Computed values

compound  space group  system  method  remark  lowest plasmon energy for the electric field along the most conductive direction or averaged over directions [eV]
Bi4I2NaSr3  I4/mmm  -  r2SCAN, for the best-conducting or the mean polarisation  -  10.64
AuGaY  Pnma  wavelength: 633, thickness: 10  PBE, for the best-conducting or the mean polarisation  -  12.63
Mg7Pt8Zn2Ge8  R3m  -  r2SCAN, for the best-conducting or the mean polarisation  above a zero of ε1 at 2.82 eV that is too damped to count  17.04
Pd4Al5Si3  P-43m  wavelength: 585, thickness: 10  PBEsol, for the best-conducting or the mean polarisation  -  2.15